cubic CrO$_{2}$ (space group Fm$\bar{3}$m), keeping the WO$_{2}$ lattice by WC => magnetic moment 0.7 Bohr magnetons per atom; vs experimental value: unstrained CrO2 (phase not stated): saturation moment per atom 0.64 μB (10 K)